Simulation summary

At the r2SCAN+rVV10 level, a single Ti adatom on Al(111) under 3% of biaxial tension shows a shortest distance to an Al atom at the most stable adsorption site of 2.61 Å, a Δz from the clean surface's topmost atom, at the most stable binding site of 1.93 Å, a Bader charge q in the most favorable site of 0.47 e and an absolute Hirshfeld spin moment of the adatom at its most stable site of 1.99 Bohr magnetons.